Relaxed structures from a DFT study of the etch step (*N)3SiF + HF(g) + NH3(g) → (*N)2SiF2 + *NH + NH3(g) (HF breaking the Si-N back bond, with NH3 as the proton's relay) on amorphous Si3N4 with 4.3 NH2 and 4.3 NH per nm²

They can include metastable forms, forms that only their symmetry keeps from distorting, and reference structures, such as a clean host or a free molecule. Many lattices were held, and may come from another functional. Learned potentials proposed many of the starting structures, and made any amorphous part.

A slab (2 F, 30 H, 46 N and 31 Si atoms), relaxed in r2SCAN+rVV10 with the first 39 atoms held:
109
Lattice="10.7284 0 0 0.5929 10.8538 0 0 0 25" pbc="T T F"
H 2.188 4.547 6
H 5.754 2.33 6.18
H 10.494 4.261 6.169
H 3.997 7.335 6.398
H 6.981 8.052 6.418
H 3.483 2.948 6.589
H 6.258 10.457 6.727
H 5.228 4.859 6.786
Si 1.007 4.577 6.898
H 1.956 8.568 7.009
H 10.335 1.802 7.179
N 3.734 6.919 7.282
Si 5.192 1.868 7.478
N 3.711 2.662 7.536
N 8.811 6.255 7.483
H 2.967 10.382 7.474
N 5.474 0.144 7.553
H 8.732 0.884 7.606
H 11.187 8.916 7.608
N 0.959 6.191 7.706
Si 7.428 7.49 7.714
N 8.138 0.096 7.828
Si 4.791 5.75 7.882
Si 2.231 7.385 7.867
N 10.335 8.554 8.019
N 1.193 3.546 8.275
Si 10.277 6.88 8.401
N 3.258 10.443 8.433
Si 10.619 2.415 8.501
N 6.178 6.616 8.522
Si 6.697 0.455 8.707
N 6.376 2.136 8.839
Si 2.889 3.427 8.774
Si 9.291 9.658 8.783
Si 8.696 4.95 8.914
N 7.897 8.588 8.904
N 9.094 3.269 8.985
N 3.942 4.813 9.137
N 2.371 7.853 9.543
Si 2.264 0.794 9.617
N 0.543 1.142 9.562
Si 3.489 9.258 9.631
Si 7.493 3.032 9.845
N 9.795 5.973 9.785
N 7.272 4.741 9.885
N 3.077 2.265 10
N 4.981 8.63 10.017
Si 6.643 8.91 10.042
Si 6.426 6.202 10.219
N 7.098 10.527 10.332
N 9.638 10.539 10.309
Si 3.93 5.093 10.824
N 3.418 10.555 10.811
Si 10.52 0.272 10.888
Si 1.973 7.059 11.105
N 7.043 7.583 11.099
N 5.011 6.285 11.247
N 2.304 5.337 11.274
Si 10.028 5.74 11.435
N 7.783 2.48 11.479
Si 8.415 10.332 11.504
Si 3.669 2.456 11.615
N 4.657 3.796 11.614
Si 4.716 7.942 11.634
N 0.959 9.68 11.59
N 10.525 4.107 11.787
N 0.39 7.035 11.775
N 4.741 1.268 12.211
N 3.034 7.992 12.15
N 10.496 1.36 12.271
Si 9.427 2.77 12.28
N 8.961 8.855 12.334
Si 4.384 10.708 12.257
Si 1.438 4.257 12.38
Si 10.626 8.57 12.39
H 5.094 4.056 12.494
N 8.693 5.992 12.484
Si 6.459 1.741 12.565
N 2.238 2.715 12.582
Si 7.914 7.507 12.565
N 5.263 9.283 12.605
Si 2.14 9.371 12.816
N 7.367 0.353 12.887
Si 1.299 1.401 13.18
N 2.928 10.841 13.307
H 8.85 5.546 13.38
H 5.693 9.145 13.513
H 7.777 10.648 13.731
N 6.165 2.75 13.947
N 0.839 8.837 13.864
N 9.034 3.031 13.959
N 1.349 4.874 13.992
H 8.287 3.705 14.08
H 1.17 5.866 14.083
N 7.131 7.594 14.066
H 5.259 2.55 14.356
H 9.848 3.369 14.471
H 6.689 6.799 14.5
H 2.1 4.605 14.614
H 0.951 8.147 14.596
F 0.847 1.765 14.677
H 6.866 2.666 14.672
H 7.299 8.383 14.701
H 9.162 0.994 14.778
H 10.475 10.338 14.804
N 9.25 0.121 15.314
F 7.62 9.984 15.352
H 8.789 10.481 15.411
H 9.676 0.341 16.208

A slab (2 F, 30 H, 46 N and 31 Si atoms), relaxed in r2SCAN+rVV10 with the first 39 atoms held:
109
Lattice="10.7284 0 0 0.5929 10.8538 0 0 0 25" pbc="T T F"
H 2.188 4.547 6
H 5.754 2.33 6.18
H 10.494 4.261 6.169
H 3.997 7.335 6.398
H 6.981 8.052 6.418
H 3.483 2.948 6.589
H 6.258 10.457 6.727
H 5.228 4.859 6.786
Si 1.007 4.577 6.898
H 1.956 8.568 7.009
H 10.335 1.802 7.179
N 3.734 6.919 7.282
Si 5.192 1.868 7.478
N 3.711 2.662 7.536
N 8.811 6.255 7.483
H 2.967 10.382 7.474
N 5.474 0.144 7.553
H 8.732 0.884 7.606
H 11.187 8.916 7.608
N 0.959 6.191 7.706
Si 7.428 7.49 7.714
N 8.138 0.096 7.828
Si 4.791 5.75 7.882
Si 2.231 7.385 7.867
N 10.335 8.554 8.019
N 1.193 3.546 8.275
Si 10.277 6.88 8.401
N 3.258 10.443 8.433
Si 10.619 2.415 8.501
N 6.178 6.616 8.522
Si 6.697 0.455 8.707
N 6.376 2.136 8.839
Si 2.889 3.427 8.774
Si 9.291 9.658 8.783
Si 8.696 4.95 8.914
N 7.897 8.588 8.904
N 9.094 3.269 8.985
N 3.942 4.813 9.137
N 2.371 7.853 9.543
Si 2.264 0.796 9.616
N 0.541 1.14 9.565
Si 3.482 9.259 9.634
Si 7.499 3.032 9.846
N 9.811 5.96 9.776
N 7.28 4.748 9.905
N 3.079 2.264 9.999
N 4.976 8.635 10.015
Si 6.635 8.917 10.035
Si 6.417 6.209 10.213
N 7.099 10.53 10.329
N 9.64 10.531 10.314
Si 3.923 5.088 10.826
N 3.417 10.561 10.812
Si 10.525 0.262 10.891
Si 1.969 7.053 11.111
N 7.011 7.598 11.104
N 5.007 6.279 11.24
N 2.299 5.329 11.283
Si 10.027 5.733 11.434
N 7.8 2.488 11.484
Si 8.413 10.323 11.504
Si 3.671 2.451 11.615
N 4.654 3.793 11.609
Si 4.731 7.938 11.635
N 0.963 9.671 11.595
N 10.515 4.093 11.766
N 11.107 7.032 11.775
N 3.04 7.985 12.149
N 4.746 1.269 12.223
N 10.507 1.342 12.282
Si 9.447 2.749 12.288
N 8.961 8.837 12.336
Si 4.389 10.707 12.256
Si 1.423 4.24 12.38
Si 10.631 8.564 12.398
H 5.092 4.035 12.495
N 8.72 6.007 12.507
Si 6.467 1.748 12.563
N 2.238 2.704 12.581
Si 7.899 7.509 12.564
N 5.272 9.285 12.605
H 8.113 5.214 12.681
Si 2.148 9.359 12.819
N 7.371 0.351 12.882
Si 1.313 1.384 13.19
N 2.94 10.826 13.311
H 5.59 9.124 13.555
H 7.756 10.64 13.717
N 6.21 2.815 13.895
N 0.846 8.822 13.869
N 9.097 3.012 13.982
N 1.292 4.815 13.998
N 7.031 7.551 14.032
H 8.689 3.929 14.146
H 0.829 5.703 14.14
H 5.388 2.576 14.437
H 7.016 2.886 14.505
H 9.984 3.049 14.484
H 2.116 4.754 14.582
H 6.959 6.693 14.56
H 0.972 8.108 14.576
F 0.862 1.713 14.695
H 7.207 8.35 14.654
H 9.104 0.915 14.796
H 10.443 10.278 14.839
N 9.197 0.05 15.338
F 7.562 9.943 15.329
H 8.719 10.406 15.411
H 9.604 0.281 16.238
